{"formula": "Sn₂Li₂S₃", "sg": "C2/m", "xc": "r2SCAN+rVV10", "quadrupole splitting of ¹¹⁹Sn [mm/s]": 1.17}